DFT results

crystal  symmetry  system  theory  remark  result
hafnon (HfSiO4)  -  manganese diffusing interstitially, path: the lowest for long-range travel along one line, charge +3  DFT (r2SCAN)  the supercell may bias an open shell's anisotropy; not checked against measurements  slope of the migration barrier with tensile biaxial strain in the (001) plane -49 meV/%; slope of the migration barrier with tensile strain under uniaxial stress along [100] -23 meV/%
4H-SiC  P63mc  Cr migration by the interstitial mechanism, path: the lowest for long-range travel within one plane, charge +1  DFT (r2SCAN)  a change of spin could lower the barrier; the supercell may bias an open shell's anisotropy; not checked against measurements  slope of the migration barrier with tensile biaxial strain in the (001) plane 5 meV/%; slope of the migration barrier with tensile strain under uniaxial stress along [100] (minimum over orientations) -40 meV/%; slope of the migration barrier with tensile strain under uniaxial stress along [100] (maximum over orientations) 34 meV/%